Calculated properties

Compound & Space group & Method & Remark & Energy of mixing ΔE$_{mix}$ (reference states: GaNbO$_4$ and GaTaO$_4$, both in space group C2/m) [meV atom⁻¹] \\
\hline
Ga$_2$TaNbO$_8$ & Cm & DFT-HSE06 & doubtful: it includes the strain energy of another functional's geometry & 0.241 \\